First-principles data

r2SCAN+rVV10 predicts that one NO molecule on free-standing monolayer h-BN with a ten-atom hole (two fused rings) whose 8 rim atoms each carry one H (the relaxed defect's two sides differ, and one is called the upper, in its physisorption well on the upper side on the way in) has a d(N–O) in the molecule of 1.158 Å, a greatest distance by which a membrane atom is displaced of 0.44 Å and a total magnetization of 1 μB.
r²SCAN gives a Zn atom (bonded to 4 O; 3.93 Å from the defect) at an O vacancy (charge 0; the missing O was bonded to 4 Zn; nearest metals Zn at 1.6 Å, Zn at 1.8 Å, Zn at 1.9 Å, Zn at 2.6 Å and Ga at 3.5 Å) in amorphous InGaZnO_x (In/Ga/Zn molar ratio 1/3/6) (remark: such values missed their lab check; a learned potential made the glass) a ⁶⁷Zn NQCC (C_Q) of 28.8 MHz and an EFG tensor asymmetry of 0.18.
HSE06 on r2SCAN geometries predicts that a Zn atom (bonded to 4 O; 3.66 Å from the defect) at an O vacancy (charge 0; the missing O was bonded to 1 Ga and 2 Zn; nearest metals Ga at 1.5 Å, Zn at 1.5 Å, Zn at 1.9 Å, Ga at 3.0 Å and Zn at 3.3 Å) in amorphous ternary oxide containing gallium and zinc in a mole ratio of 1 to 2 (remark: such values missed their lab check; a learned potential made the glass) has a ⁶⁷Zn NQCC (C_Q) of 21.9 MHz.
rev-vdW-DF2//r2SCAN+rVV10 gives the removal of one surface atom as SiBr4(g) on reconstructed clean β-Si₃N₄(0001) surface after replacement of 1.3 N atoms per nm² with 3 Br each (1.50 nm^2 surface supercell) (remark: not checked against measurements; a rebuilt layer, which a real surface needn't reach; an upper bound) a lowest removal energy found among the sites, with any ligands supplied by the surface of 9.17 eV.
HSE06 gives defect complex V_O + 2 H near the heterointerface of a monoclinic HfO₂(001) film on amorphous SiO₂ (d_int = 6.2 Å (in a-SiO₂, from interface #1)) (remark: one site in one model; its depth differs with its charge; this method missed its lab check) a Fermi contact coupling of 29Si at the atom carrying the most spin, charge state +1 of -632.5 MHz.
r2SCAN+rVV10 predicts that the band of the Si-H stretch of SiH bonded to three Si (2 modes per cell) at the reacting site after the step PH3(g) → PH2* + H* (at two bonded surface atoms (bare Ge and bare Ge)) on otherwise H-terminated Si(110) (supercell cross-section 1.3 nm²) (remark: the product may have lower forms) has an intensity-weighted band centre (harmonic) of 2164 cm-1, a 0→1 transition wavenumber (Morse oscillator estimate) of 2085 cm-1 and a harmonic wavenumber after deuteration (H → D) of 1556 cm-1.
HSE06 predicts that a Nb_Zn center in Mg1 Se4 Zn3 [P4̄3m, cubic] (atomically ordered alloy) has a shortest Nb–Se separation, defect charge 0 of 2.60 Å and a niobium displacement from the lattice site in the 0 charge state of 0.06 Å.
rev-vdW-DF2 gives an adatom of Mg on free-standing monolayer 2H-MoTe2 (remark: such values missed their lab check) a donor level (1+/0) above E_v of 0.23 eV, a donor level (1+/0) below E_c of 0.88 eV and an ε(+1/0) vs. vacuum of -4.85 eV.
HSE06 gives an Irᵢ center in Ga1 N1 (charge 0, spin 1/2, about Cs symmetry, nucleus: Ga with 4 N at 1.91 to 2.06 Å and 1 Ir at 2.43 Å, 2.43 Å from the atom with the most spin, mean of 2 alike) (remark: the sign means little, as η is near 1) an e²qQ/h for ⁶⁹Ga of 26.6 MHz and an asymmetry parameter of the electric-field-gradient (EFG) tensor of 0.91.
r2SCAN+rVV10 gives one NH3 molecule in glassy SiO_x at x = 1.75 (Si₄₀O₇₀ structural model) (remark: not checked against measurements; the glass is a bond-switching model) a solution energy E_sol at the lowest-energy site (gas-phase reference, negative = bound, median over 5 simulation cells) of -0.69 eV and a dissolution energy at the most favorable site including zero-point energy (referenced to the free gas, negative for binding, median across 5 cells) of -0.57 eV.
r2SCAN-D4//ωB97X-D3(BJ) gives the gas-phase ion-pair formation e⁻ + GeH(NMe2) → GeH⁻ + NMe2⁺ (rearranged) + e⁻ (remark: not checked against measurements) a thermochemical threshold E_th(0 K) of 7.83 eV.
TASK on r2SCAN geometries gives Tl-doped Si₃Ge (P-4m2, 1.04% of Si sites substituted, 3.8×10²⁰ cm⁻³) (chemically ordered alloy, neutral supercell dopants, site coordinated by 2 Si + 2 Ge, host r2SCAN lattice constants, mm2 site symmetry, SOC neglected) (remark: not checked against measurements; another form is close in energy, and other methods may prefer it; one dopant per cell can't show mixed charge states) a free holes per dopant of 1.
RPBE gives C diffusion along the coincidence interface of Ir(111) with N-terminated wurtzite AlN(000-1) (domain-matched at 4:3 surface unit cells, 30° twist, AlN carrying strains of 1% and 1%) (remark: the same calculation in r2SCAN missed its lab check; an idealized interface) a relative energy of substitutional C, referenced to the most stable C state there of 0.72 eV and a ΔE(C_i) relative to the most stable C state there of 0.00 eV.
RPBE//rev-vdW-DF2 predicts that H₂O adsorbed on the (0001) surface of ruthenium precovered with 1.3 cod per nm² (1.59 nm² cell, cod: 1,5-cyclooctadiene) (remark: the same calculation in rev-vdW-DF2 missed its lab check on clean surfaces) has a ΔE_ads (negative for stable adsorption) of -0.07 eV.
transition-state theory on r2SCAN+rVV10 predicts that the reaction Se-Se + H2S → Se-SH + H-Se of one molecule with one Se-Se bond in amorphous GeSe2 (at one 2.35 Å bond picked as typical, with the attacked Se bonded to 1 Se and 1 Ge, and the leaving Se to 1 Se and 1 Ge at an angle of 94° to the bond) (remark: not checked against measurements; a learned potential made the glass; may be several orders of magnitude too high; the highest of 2 saddles; leaves out any barrier to the bond's final parting; a higher saddle may lie on the way; no tunnelling or back reaction) has a decadic logarithm of the rate coefficient in s⁻¹ for a molecule in the site neighbouring the bond at 25 °C of -12.4 and a log10 of the reaction rate per bond in s⁻¹ at 25 °C, in equilibrium with the gas at 1 bar of -14.6.
HSE06 on r2SCAN+rVV10 geometries predicts that Ca-doped tetragonal (P42/nmc) HfO₂ with Ca on 6.25% of cation sites and compensating vacancies on 3.12% of O sites (ε_xx = ε_yy = +2% referred to the polar phase's (111) plane, this phase's own lowest-energy orientation, one SQS realization, Hf₃₀Ca₂O₆₂) (remark: not checked against measurements; the tetragonal cell is distorted, and is tetragonal only on average) has an E_HOMO − E_HOMO(polar Pca2_1 film), anion-aligned of 0.04 eV and a conduction band minimum relative to that of the polar Pca21 film (aligned at the anions) of 0.68 eV.